Task: estimate the ωB97M-V//ωB97X-D3(BJ) result for the gas-phase reaction MgBr(OH)⁻ → MgBr⁻ + OH (remark: not checked against measurements).
Answer: dissociation energy at 0 K 3.55 eV

Task: estimate the ωB97M-V//ωB97X-D3(BJ) result for the gas-phase fragmentation reaction [PCl2(NCO)]⁺ → [NCO]⁺ + PCl2 (remark: not checked against measurements).
Answer: dissociation energy at 0 K 5.73 eV

Task: estimate the PBE0-D3(BJ)//ωB97X-D3(BJ) result for the metathesis reaction AlF3 + SiH2Cl2 → AlClF2 + SiH2ClF in the gas phase (remark: not checked against measurements; the saddle lies below the separated products).
Answer: 298 K activation enthalpy for the singlet channel measured from the separated-reactant asymptote -19.4 kJ mol⁻¹

Q: What does ωB97X-D3(BJ) give for the prereaction complex for the ligand exchange ScCl3(g) + Si2H6(g) → ScHCl2(g) + SiH3SiH2Cl(g) (singlet state)?
A: The entropy relative to the separated reactants at 298 K and 1 bar is -139.7 J/(mol K), the Sc–Si distance for the extra bond between the two reactants is 3.16 Å, the Sc–Si Mayer BO (additional inter-reactant bond) is 0.20 and the sum of Hirshfeld charges on the atoms of the first reactant is -0.17 e.

Q: What does HSE06 + transition-state theory with r2SCAN prefactors give for vacant O site in amorphous In–Ga–Zn oxide (In:Ga:Zn = 3:1:2) (simulation cell of 168 atoms, sample ID 6) (remark: a learned potential made the glass; not checked against measurements; corrected for the glass's own relaxation; a lower path may be missing)?
A: The activation energy E_a for diffusion of the defect with charge +2 between 100 and 400 °C is 1.45 eV and the log10 of the diffusion pre-exponential factor D_0 in cm²/s, charge state +2, 100 to 400 °C is -1.0.

Q: What does HSE06 on r2SCAN+rVV10 geometries give for Gd- and Ta-codoped o-HfO2 (Pca2₁), Gd at 3.12% and Ta at 3.12% of the cation sublattice (zero stress, one Hf30GdTaO64 SQS supercell, coherent switching, oxygen moving across the cation planes, Pbcm pathway) (remark: not checked against measurements)?
A: The switching barrier E_b is 193.5 meV per formula unit.

Task: estimate the r2SCAN result for an O atom (bonded to 3 In and 1 Zn at 1.94 to 2.21 Å) in amorphous indium-zinc oxide (1:1 In:Zn) (pristine, quenched model 4) (remark: such values missed their lab check; a learned potential made the glass).
Answer: ¹⁷O C_Q -2.38 MHz and asymmetry parameter η of the electric field gradient tensor 0.50

Task: estimate the LAK ΔSCF on r2SCAN geometries result for a Ga atom (neighbours O at 1.89, 1.93, 1.95, 2.07 and 2.31 Å; H at 1.70 Å; nearest metal In at 3.21 Å; 1.7 Å from the defect) at interstitial H (charge -1; as H on metal; nearest metals Ga at 1.7 Å, In at 2.0 Å, Ga at 2.7 Å, In at 3.3 Å and In at 3.3 Å) in amorphous indium-gallium oxide (1:1 In:Ga) (remark: not checked against measurements; a learned potential made the glass; usually not the lowest form at this charge; without the cell's charged background, about 0.2 eV higher per unit of positive charge).
Answer: E_B(Ga 2p) − ⟨E_B(Ga 2p, defect-free film)⟩ -0.36 eV

Task: estimate the r2SCAN result for a free-standing (0001) nanofilm (thickness 1.75 nm) of hexagonal molybdenum phosphide (MoP) (No. 187) (11 atomic layers, symmetric Mo termination).
Answer: DOS at E_F 0.468 states/(eV atom)

Task: estimate the CCSD(T)//ωB97X-D3(BJ) result for H⁻ formation via the gas-phase ion-pair process TaH + e → H⁻ + Ta⁺ + e (remark: not checked against measurements; includes a large, rough spin-orbit shift; a ground state's spin is unsure; an atom's spin-orbit lowering may be too small).
Answer: 0 K thermochemical limit for the reaction 9.27 eV

Task: estimate the TASK result for cubic Li2RhAl (No. 216) (remark: not checked against measurements).
Answer: Fermi surface area (both spin channels included) 31.3 Å⁻², Fermi velocity averaged over the Fermi surface 9.62 ×10⁵ m/s and DOS at E_F 0.274 states/(eV atom)

Task: estimate the HSE06 on r2SCAN geometries result for an O atom (bonded to 1 In and 3 Zn; 3.76 Å from the defect) at an O vacancy (charge 0; the missing O was bonded to 3 In; nearest metals In at 1.8 Å, In at 1.9 Å, In at 2.3 Å, Zn at 3.1 Å and Zn at 3.2 Å) in amorphous indium-zinc oxide (1:5 In:Zn) (remark: such values missed their lab check; a learned potential made the glass).
Answer: ¹⁷O C_Q -2.44 MHz

Q: What does r2SCAN-D4//ωB97X-D3(BJ) give for the gas-phase dissociation WS2 → WS + S (remark: not checked against measurements; a ground state's spin is unsure)?
A: The D_0 is 5.76 eV.

Task: estimate the transition-state theory on rev-vdW-DF2//r2SCAN+rVV10 (no better than guessing on published processes) result for the initial uptake of Mo(CO)6 with no inhibitor on bare Mo(110) versus amorphous TiO2 with 4.1 OH per nm² (precursor at 10 Pa) (remark: this method missed its lab check on sticking probabilities; first steps on ideal surfaces, not a film's selectivity; one patch of a glass that a learned potential made; this approach missed its lab check on selectivity; uptake on Mo(110) may be too high).
Answer: log10 of the ratio of the uptake rate on Mo(110) to that on TiO2 at 150 °C 14.4, log10 of the ratio of the uptake rate on Mo(110) to that on TiO2 at 250 °C 12.4 and log10 of the ratio of the uptake rate on Mo(110) to that on TiO2 at 350 °C 11.1

Q: What does transition-state theory on rev-vdW-DF2//r2SCAN+rVV10 give for the reaction C6H9* + H* → BuCCH at a full inhibitor layer of 1-hexyne (bound by BuCCH + OH* → C6H9* + H2O; 5.0 per nm²) on amorphous HfO2 surface bearing 6.7 OH groups per nm² (1.19 nm² of surface per supercell) (remark: r2SCAN+rVV10 missed its lab check on layers' densities and losses; one patch of a glass that a learned potential made; the reference surface relaxed to a lower form)?
A: The forward Arrhenius activation energy at 250 °C is 0.50 eV, the log10(k_f/s⁻¹) at 250 °C is 8.8 and the log10 k_r (reverse reaction, k_r in s⁻¹) at 250 °C is 6.1.

Q: What does DLPNO-CCSD(T)/CBS//B3LYP-D4 plus ωB97M-V/SMD solvation give for the conversion of Ta(O)(OH)2(OTa(O)(OH)2) and H2O into 2 Ta(O)(OH)3 in water (1 mol dm⁻³ in pure water, undissociated forms, no explicit solvent) (remark: checked against only a few measurements)?
A: The free energy of reaction ΔG_r (T = 25 °C) is 13.6 kJ mol⁻¹.

Task: estimate the HSE06 on r2SCAN+rVV10 geometries result for layered hexagonal (held flat) AlN with compensating vacancies on 4.17% of the cation sites and compensating vacancies on 4.17% of the N sites (stress-free, Al46N46 cell) (remark: this method missed its lab check).
Answer: computed energy gap (counting any defect levels) 2.77 eV

Q: What does r2SCAN give for the Σ41 (443)[1-10] symmetric tilt grain boundary in CsCl-type NiAl?
A: The radius of the largest empty sphere, measured to the nearest atom center is 1.98 Å.

Q: What does r2SCAN give for W (Im-3m) (in shear on (110) along [001], other stresses relaxed)?
A: The shear stress based on instantaneous area at a shear strain γ of 1.4% is 2.22 GPa, the shear stress based on instantaneous area at a shear strain γ of 3.5% is 5.37 GPa, the shear stress based on instantaneous area at a shear strain γ of 7% is 10.4 GPa, the shear stress based on instantaneous area at a shear strain γ of 10.5% is 15.2 GPa, the shear stress based on instantaneous area at a shear strain γ of 14% is 19.0 GPa and the shear stress based on instantaneous area at a shear strain γ of 17.5% is 22.3 GPa.

Task: estimate the rev-vdW-DF2 result for cyclo[C(CH2CH3)(SiI)CHCHCHCH] adsorbed on Ru/Si-terminated CsCl-type RuSi(110).
Answer: q_Bader(ads) -0.07 e, work function change upon adsorption at one adsorbate per 0.97 nm² -0.65 eV and largest harmonic frequency of the adsorbed species 3088 cm⁻¹

Task: estimate the HSE06 (partly with r2SCAN force constants) + T-matrix and Boltzmann transport result for a Mg_{C} center in 4H-silicon carbide (No. 186) (4H structure, magnesium shifted off the quasicubic carbon site to an interstitial-like position next to the vacancy, 1×10²⁰ defects per cm³ in the +4 charge state, ignoring scattering by free carriers) (remark: the same calculation in r2SCAN missed its lab check on dopants that give free carriers; the defect's scattering is probably a little low; from a small supercell, whose images affect the defect strongly; rough, as an atom is too loosely held to be harmonic).
Answer: κ_L (⊥ c, 300 K) 143 W/m·K and c-axis lattice thermal conductivity κ_L at 300 K 121 W/m·K

Q: What does HSE06 give for a Ru_{Mg} center in rutile magnesium fluoride (No. 136) (remark: this charge state isn't settled)?
A: The nearest-neighbour Ru–F distance, charge state +2 is 1.88 Å, the Ru dopant offset from the lattice site at q = +2 is 0.00 Å, the nearest-neighbour Ru–F distance, charge state +1 is 1.97 Å, the Ru dopant offset from the lattice site at q = +1 is 0.00 Å, the nearest-neighbour Ru–F distance, charge state 0 is 2.06 Å and the Ru dopant offset from the lattice site at q = 0 is 0.01 Å.

Q: What does LC-ωPBE-D3(BJ)/SMD//B3LYP-D4 give for the aqueous cleavage of the Si-O bond of Si(OH)3-OAl(OH)3⁻ (a cluster model of a silicate of Al) by F⁻ (explicit solvation by 3 further H2O, 1 mol dm⁻³ etchant, by an associative mechanism) (remark: this method missed its lab check; continuum solvation is poor at so high a charge; includes the metal's uptake of water; the metal may hold too few waters; forms with a further bridge, which can be much lower, were left out)?
A: The relative Gibbs energy of the pre-reactive complex (25 °C, separated reactants as zero) is 23.5 kJ mol⁻¹, the G_rel of the 1st TS (forming Si–F bond, 25 °C, zero at separated reactants) is 72.0 kJ mol⁻¹, the Gibbs free energy of the intermediate (adduct) relative to the separated reactants at 25 °C is 68.3 kJ mol⁻¹, the Gibbs free energy of TS2 (Si–O bond cleavage with 2 H transfers) relative to the separated reactants at 25 °C is 108.9 kJ mol⁻¹ and the G(product complex) − G(separated reactants) at 25 °C is 67.5 kJ mol⁻¹.

Task: estimate the PBE0-D4//rev-vdW-DF2 result for solid-state Ga(C4H10O)Cl3 whose C4H10O unit is written CCOCC in SMILES (molecular crystal, space group P21/c, Z = 4 in the primitive cell, hypothetical structure based on the Al analogue) (remark: the same calculation in rev-vdW-DF2 missed its lab check on differences between like compounds; melting and decomposition are ignored; this method overstates metal-organics' vapor pressures, on average over tenfold).
Answer: log10(p_vap/Pa) at 25 °C 0.6, log10(p_vap/Pa) at 75 °C 2.7, log10(p_vap/Pa) at 125 °C 4.3 and temperature for a sublimation pressure of 1 Torr 333 K